Calculated properties

| Formula | Case | Theory | Remark | Result |
|---|---|---|---|---|
| substitutional iridium on an tantalum site in a-TaC | averaged over the different sites | DFT (r2SCAN) | not checked against measurements; a learned potential made the glass; some hops differ from the host atom's; some hops don't start from their lowest state; sites were chosen for an easy hop of the host's atom | binding energy to a neighbouring Ta vacancy (positive if they attract) -0.23 eV; activation energy of the vacancy hop relative to Ta's own (barrier difference less binding) -0.53 eV |
| substitutional sodium on an tantalum site in a-Ta2N | averaged over the different sites | DFT (r2SCAN) | not checked against measurements; a learned potential made the glass; only 1 site gave a value; sites were chosen for an easy hop of the host's atom | binding energy to a neighbouring Ta vacancy (positive if they attract) 1.76 eV |
| Ge on Ta's site in amorphous Ru50Ta50 | mean over sites | RPBE on r²SCAN geometries | not checked against measurements; a learned potential made the glass; only 1 site gave a value; sites were chosen for an easy hop of the host's atom | binding energy to a neighbouring Ta vacancy (positive if they attract) 0.40 eV |
| substitutional tin on an tantalum site in a-Cu50Ta50 | averaged over the different sites | DFT (r2SCAN) | not checked against measurements; a learned potential made the glass; only 2 sites gave a value; sites were chosen for an easy hop of the host's atom | binding energy to a neighbouring Ta vacancy (positive if they attract) 0.36 eV; barrier to hop into a neighbouring Ta vacancy 0.27 eV |
| substitutional zinc on an tantalum site in a-Ta4N5 | averaged over the different sites | RPBE on r²SCAN geometries | not checked against measurements; a learned potential made the glass; only 2 sites gave a value; sites were chosen for an easy hop of the host's atom | binding energy to a neighbouring Ta vacancy (positive if they attract) -0.07 eV |
| substitutional copper on an tantalum site in a-Ta4N5 | averaged over the different sites | RPBE on r²SCAN geometries | not checked against measurements; a learned potential made the glass; some hops differ from the host atom's; only 2 sites gave a value; sites were chosen for an easy hop of the host's atom | binding energy to a neighbouring Ta vacancy (positive if they attract) -0.42 eV |
| substitutional copper on an tantalum site in a-Ta4N | averaged over the different sites | PBEsol on r²SCAN geometries | not checked against measurements; a learned potential made the glass; some hops differ from the host atom's; sites were chosen for an easy hop of the host's atom | binding energy to a neighbouring Ta vacancy (positive if they attract) -0.09 eV; activation energy of the vacancy hop relative to Ta's own (barrier difference less binding) -0.11 eV |
| substitutional rhodium on an tantalum site in a-Ir45Ta55 | averaged over the different sites | DFT (r2SCAN) | not checked against measurements; a learned potential made the glass; only 2 sites gave a value; sites were chosen for an easy hop of the host's atom | binding energy to a neighbouring Ta vacancy (positive if they attract) -0.73 eV; barrier to hop into a neighbouring Ta vacancy 0.51 eV |